{"compound": "Ba2NiPdO5", "space_group": "P21/c", "method": "r2SCAN+U", "largest atomic moment [μB]": 0.87, "magnetisation [T]": 0.00, "lead of parallel spins over the best other order [meV per magnetic atom]": -9}
{"compound": "Nb3InBi", "space_group": "I4/mmm", "method": "r2SCAN+rVV10", "largest atomic moment [μB]": 0.17, "magnetisation [T]": 0.00, "size of the spin polarisation at Fermi level [%]": 0.00, "lead of parallel spins over the best other order [meV per magnetic atom]": -5}
{"compound": "CuPdO2", "space_group": "Pmna", "method": "r2SCAN+U", "largest atomic moment [μB]": 0.64, "magnetisation [T]": 0.00, "lead of parallel spins over the best other order [meV per magnetic atom]": -32}
{"compound": "CaCuMgVSe4", "space_group": "P1", "method": "r2SCAN", "remark": "the magnetic order is undecided", "largest atomic moment [μB]": 2.04, "magnetisation [T]": 0.05, "size of the spin polarisation at Fermi level [%]": 23, "lead of parallel spins over the best other order [meV per magnetic atom]": -14}
{"compound": "Ti3Mo2Mn4Al3C6", "space_group": "Cmcm", "method": "r2SCAN", "largest atomic moment [μB]": 2.14, "magnetisation [T]": 0.00, "size of the spin polarisation at Fermi level [%]": 0.00, "lead of parallel spins over the best other order [meV per magnetic atom]": -79}
{"compound": "IrN2O7", "space_group": "P1", "method": "r2SCAN+rVV10", "remark": "the magnetic order is undecided", "largest atomic moment [μB]": 0.58, "magnetisation [T]": 0.01, "size of the spin polarisation at Fermi level [%]": 6, "lead of parallel spins over the best other order [meV per magnetic atom]": -3}
{"compound": "Cu3MoO6", "space_group": "Ia-3", "method": "r2SCAN", "largest atomic moment [μB]": 0.60, "magnetisation [T]": 0.00, "lead of parallel spins over the best other order [meV per magnetic atom]": -8}
{"compound": "GaZrO4", "space_group": "C2/m", "method": "r2SCAN+rVV10", "largest atomic moment [μB]": 0.56, "magnetisation [T]": 0.00, "lead of parallel spins over the best other order [meV per magnetic atom]": -11}
{"compound": "Fe4Ga2O9", "space_group": "P-3c1", "method": "r2SCAN", "largest atomic moment [μB]": 3.76, "magnetisation [T]": 0.00, "lead of parallel spins over the best other order [meV per magnetic atom]": -291}
{"compound": "Co3Ni", "space_group": "Fm-3m", "method": "r2SCAN", "largest atomic moment [μB]": 2.10, "magnetisation [T]": 1.71, "size of the spin polarisation at Fermi level [%]": 66, "lead of parallel spins over the best other order [meV per magnetic atom]": 161}
{"compound": "Mn4Ni3As4", "space_group": "P-43m", "method": "r2SCAN", "largest atomic moment [μB]": 3.91, "magnetisation [T]": 1.11, "size of the spin polarisation at Fermi level [%]": 68, "lead of parallel spins over the best other order [meV per magnetic atom]": 55}
{"compound": "Ba2O", "space_group": "P3m1", "method": "r2SCAN", "largest atomic moment [μB]": 0.08, "magnetisation [T]": 0.00, "size of the spin polarisation at Fermi level [%]": 77, "lead of parallel spins over the best other order [meV per magnetic atom]": 38}
{"compound": "K2Co(SeO4)2·2H2O", "space_group": "P-1", "method": "r2SCAN+U", "largest atomic moment [μB]": 2.64, "magnetisation [T]": 0.00, "lead of parallel spins over the best other order [meV per magnetic atom]": -3}
{"compound": "Ru2IrO5", "space_group": "Pmn21", "method": "r2SCAN", "largest atomic moment [μB]": 0.74}
{"compound": "Ti2MoCr", "space_group": "F-43m", "method": "r2SCAN", "largest atomic moment [μB]": 1.91, "magnetisation [T]": 0.00, "size of the spin polarisation at Fermi level [%]": 0.00}
{"compound": "GaMo3N5", "space_group": "Pna21", "method": "r2SCAN+rVV10", "largest atomic moment [μB]": 0.78, "magnetisation [T]": 0.00, "size of the spin polarisation at Fermi level [%]": 0.00, "lead of parallel spins over the best other order [meV per magnetic atom]": -77}